DFT results

When rock-salt SnSb is calculated with GGA-PBEsol, the density of electronic states g(E) within roughly 0.2 eV on either side of the Fermi level is 0.444 states/eV per atom and the average Fermi velocity is 13.61 10⁵ m/s.
When AlZn2Hg3 [Cmmm, no. 65] is calculated with vdW-DF-C09 (remark: doubtful: it relaxed to a cell whose proportions differ from the given one's by over 8%), the density of electronic states g(E) within roughly 0.2 eV on either side of the Fermi level is 0.279 states/eV per atom.
When Zr4CN3 [Pm] is calculated with GGA-PBEsol, the density of electronic states g(E) within roughly 0.2 eV on either side of the Fermi level is 0.366 states/eV per atom, the Hill shear modulus is 41.78 GPa, the modulus of elasticity (Hill average) is 117.2 GPa, the Poisson's ratio νH in the Hill approximation is 0.403, the isotropic aggregate VP is 6.333 km/s and the polycrystalline transverse sound velocity is 2.552 km/s.
We ran BLYP on VZrHf2N4 [Pmm2, no. 25] (in the Hf2ZrTaN4 lattice) and found that its density of electronic states g(E) within roughly 0.2 eV on either side of the Fermi level is 0.484 states/eV per atom.
When Ba2NiCuAs2 [P-6m2] is calculated with GGA-PBEsol, the density of electronic states g(E) within roughly 0.2 eV on either side of the Fermi level is 0.529 states/eV per atom, the Hill shear modulus is 33.33 GPa, the modulus of elasticity (Hill average) is 85.24 GPa, the C11 is 114.9 GPa, the C12 is 52.53 GPa and the C13 is 36.49 GPa.
We ran optB88-vdW on PbCuSr2Te4 [P2/m, no. 10] and found that its density of electronic states g(E) within roughly 0.2 eV on either side of the Fermi level is 0.615 states/eV per atom.
When InAuCa2 [P4/mmm, no. 123] is calculated with rev-vdW-DF2, the density of electronic states g(E) within roughly 0.2 eV on either side of the Fermi level is 0.590 states/eV per atom.
When LaCr2Si2C [P4/mmm] is calculated with GGA-PBEsol, the density of electronic states g(E) within roughly 0.2 eV on either side of the Fermi level is 0.711 states/eV per atom.
When Mg3ZnSr3Si2 [P-62m, no. 189] is calculated with PBEsol+D3(BJ), the density of electronic states g(E) within roughly 0.2 eV on either side of the Fermi level is 0.751 states/eV per atom.
We ran rSCAN on FeCeGe3 [I4mm, no. 107] (+1% strain applied along the [001] axis) (remark: doubtful: the average over energy may be far from the value at the Fermi level itself, and can even change the other way) and found that its density of electronic states g(E) within roughly 0.2 eV on either side of the Fermi level is 0.915 states/eV per atom.
We ran r²SCAN on TiCoNiAl [F-43m] and found that its density of electronic states g(E) within roughly 0.2 eV on either side of the Fermi level is 0.247 states/eV per atom, its average Fermi velocity is 4.051 10⁵ m/s, its spin polarization around the Fermi energy is 79.46 % and its maximum atom-resolved spin moment is 1.395 μB.
We ran r²SCAN on Al2Cr3Ti [P4/mmm, no. 123] (remark: doubtful) and found that its density of electronic states g(E) within roughly 0.2 eV on either side of the Fermi level is 0.527 states/eV per atom, its spin polarization around the Fermi energy is -70.31 %, its Hill shear modulus is 95.58 GPa, its modulus of elasticity (Hill average) is 227.7 GPa, its C11 is 211.2 GPa and its C12 is 75.89 GPa.
We ran GGA-PBEsol on LaNbSi3 [P63/mmc] and found that its density of electronic states g(E) within roughly 0.2 eV on either side of the Fermi level is 0.474 states/eV per atom, its Hill shear modulus is 83.46 GPa, its modulus of elasticity (Hill average) is 204.6 GPa, its C11 is 248.3 GPa, its C12 is 79.24 GPa and its C13 is 62.08 GPa.
When Ti3TaC [Pm-3m] is calculated with r²SCAN+D3(BJ)+SOC, the density of electronic states g(E) within roughly 0.2 eV on either side of the Fermi level is 0.903 states/eV per atom.
We ran LAK on PdPt [I41/amd, no. 141] and found that its density of electronic states g(E) within roughly 0.2 eV on either side of the Fermi level is 2.022 states/eV per atom and its average Fermi velocity is 2.543 10⁵ m/s.
We ran GGA-PBEsol on AlCuRu2 [I4/mmm, no. 139] (in the Pt2CuAl lattice) and found that its density of electronic states g(E) within roughly 0.2 eV on either side of the Fermi level is 1.515 states/eV per atom, its average Fermi velocity is 2.964 10⁵ m/s, its direction-averaged ωp is 5.755 eV, its bare in-plane plasma frequency ωp,ab is 5.929 eV, its intraband plasma frequency ωp (E ∥ c) is 5.391 eV and its bulk resistivity × MFP, directional mean is 5.432 10⁻¹⁶ Ω m².